[r²SCAN] Sr3Pa2ZrN6 [C2/m]: permittivity at 633 nm (ε1) = 5.0, permittivity at 633 nm (ε2) = 2.4
[r²SCAN] Y4PS3 [Cmmm]: states at the Fermi level = 0.40 per eV per atom
[r²SCAN] Sr2Pd3ZnSn4 [P-4m2]: mean Bader charge (Sr) = 1.41 e, mean Bader charge (Pd) = -0.93 e, mean Bader charge (Zn) = -0.07 e, mean Bader charge (Sn) = 0.01 e
[r²SCAN] KCu4Se3 [P4/mmm]: states at the Fermi level = 0.37 per eV per atom
[r2SCAN+U] Mo2P4O15 [P2_1/c]: electron density of states mass = 19 m_e, effective density of conduction states at 300 K = 2.1e+21 per cm³, distance to the next conduction band of its spin = 0.00 eV, hole mass = 42 m_e, hole density of states mass = 19 m_e, effective density of valence states at 300 K = 2e+21 per cm³
[r2SCAN+U] Cs2FeF5 [P4/mmm]: mean Bader charge (Cs) = 0.93 e, mean Bader charge (Fe) = 2.12 e, mean Bader charge (F) = -0.80 e
[r2SCAN+U] Mn2P4O13 [C2221]: largest spin moment within a sphere = 3.31 μB, best other order less best altermagnet = -0.8 meV per magnetic atom
[r²SCAN] warwickite MgScO(BO3): volume = 10.2 Å³ per atom
[r²SCAN] Zr6MnRu5 [Immm]: interband ε2 (3 eV) = 22, interband ε2 (5 eV) = 14
[r²SCAN] MnFeN2 [I-42d]: field gradient Vzz (N) = -1.01 ×10²¹ V/m², field gradient's asymmetry (N) = 0.75, quadrupole coupling size (N) = 0.501 MHz, highest NQR line (N) = 0.470 MHz
[r2SCAN+U] CoPtRuO6 [P-31c]: bulk modulus = 145 GPa
[r2SCAN+rVV10] SrZnSb2 [Pnma]: mean Bader charge (Sr) = 1.40 e, mean Bader charge (Zn) = 0.28 e, mean Bader charge (Sb) = -0.84 e
[r2SCAN+rVV10] ErCl3 [C2/m]: volume = 29.0 Å³ per atom
[r2SCAN+rVV10] Cs2CuMoS4 [Fddd]: electron mass (along a) = 2.2 m_e, electron mass (along b) = 3.7 m_e, electron mass (along c) = 3.9 m_e
[r2SCAN+rVV10 shifted to the HSE06 gap] SrSnSe3 [Pnma]: calculated onset above band gap = 0.54 eV, onset of direct absorption at 10 per μm = 1.44 eV, direct absorption at 589 nm = 14 per μm, efficiency of an ideal solar cell 0.5 μm thick by direct absorption = 14.5 %
[r2SCAN+SOC] C16H12N4S2 [P-1]: valence spin splitting = 0.00 meV, valence spin splitting coefficient α = 0.00 eV Å, conduction spin splitting = 0.00 meV, conduction spin splitting coefficient α = 0.00 eV Å